Calculations on Al6Pt4RhCu (I4/mmm) with GGA-PBEsol yield an energy of formation of -0.83 eV/atom.
Calculations on Al3Cu2ZnZrSc2 (Amm2) with r2SCAN meta-GGA yield a density of 4.961 g/cm³, a mean distance to the nearest neighbour of 2.622 Å, a lattice constant a of 3.958 Å, a lattice constant b of 11.60 Å, a lattice constant c of 6.627 Å and a mean distance from the Zn site to its 9 nearest neighbours of 2.663 Å.
With HSE06 hybrid DFT, we obtain for AlGaIn2Ca (I-4m2) a volume of 24.7 Å³/atom.
With r2SCAN meta-GGA, we obtain for HfTi4ZrN6 (P3m1) an energy of formation of -1.90 eV/atom.